DFT results

According to DFT (r2SCAN), TaTiWMo [#216] has a density of 12.97 g/cm³, a mean distance to the nearest neighbour of 2.765 Å, a lattice constant a of 6.386 Å and a mean distance from the Ti site to its 8 nearest neighbours of 2.765 Å.
According to RS-DDH, In<sub>5</sub>Ga<sub>2</sub>P<sub>5</sub>As<sub>2</sub> [#160] has a computed smallest direct gap of 0.714 eV.
At the DFT (r2SCAN) level, Cs<sub>4</sub>Na<sub>2</sub>Li<sub>2</sub>TeSe<sub>3</sub> [#42] shows a lowest optical phonon at the zone centre (negative if imaginary) of 37.01 cm⁻¹.
According to hybrid DFT (HSE06), Al<sub>3</sub>AsSb<sub>2</sub> [#156] (-2.4% (0001) biaxial strain) has a computed smallest direct gap of 1.228 eV.
According to MACE-MPA-0 (machine-learned potential), Na2AgAsO4 [I-4] has a lowest optical phonon at the zone centre (negative if imaginary) of -50.46 cm⁻¹.
According to PET-OMat-S+D3(BJ) (machine-learned potential), gamma-indium monoselenide (+2.4% (0001) biaxial strain) has a volume of 30.2 Å³/atom.
According to hybrid DFT (HSE06), Pb<sub>3</sub>Hg<sub>2</sub>ZnS<sub>6</sub> [#156] has a volume of 29.2 Å³/atom.
At the DFT (PBEsol) level, PtTiGeSi [#31] shows an elastic Debye temperature of 360.4 K.
According to DFT (PBEsol), Zr<sub>5</sub>In [#65] has a volume of 21.9 Å³/atom.
At the DFT (r2SCAN) level, calcium peroxide (CaO<sub>2</sub>) [#15] (+3% strain applied along the [010] axis) shows an energy relative to the unstrained cell of 4.503 meV/atom and a uniaxial stress, positive in tension of 3.897 GPa.
According to DFT (LDA), HfVSe2Te2 [P2/m] (on the lattice of HfZrSe2Te2) has a density of states within about 0.2 eV of the Fermi level of 0.574 states/eV per atom, a spin polarisation near the Fermi level of 60.94 % and a largest spin moment on one atom of 1.151 μB.
At the HSE12s level, RbTlCuAuI<sub>4</sub> [#5] (under uniaxial strain of +1% in the [100] direction, other dimensions fixed) (remark: without LO-TO splitting) shows a top optical phonon of 238 cm-1.